ferroelectric LiNbO₃, chromium at an interstitial site / DFT-r2SCAN (remark: this charge state isn't settled) / chromium Bader net charge at a total defect charge of 0: 1.32 e
chromium adatom on free-standing single-layer phosphorene / DFT-HSE06 (remark: the same atoms are lower as another defect; such sites, shapes and spins missed their lab check) / net atomic charge of Cr from Bader analysis, charge state 0: 0.63 e / total magnetic moment (spin only) in charge state -1: 5 μB / shortest Cr–P bond length, charge state -1: 2.44 Å / Cr atom height h relative to the outer atomic plane of the sheet at charge -1: 1.53 Å / net atomic charge of Cr from Bader analysis, charge state -1: 0.62 e
ordered Mg₀.₂₅Zn₀.₇₅Se (space group P4̄3m, #215), chromium-on-magnesium substitution, ordered alloy / DFT-r2SCAN / chromium Bader net charge at a total defect charge of +2: 1.29 e / chromium Bader net charge at a total defect charge of +1: 1.27 e / chromium Bader net charge at a total defect charge of 0: 1.12 e / chromium Bader net charge at a total defect charge of -1: 0.80 e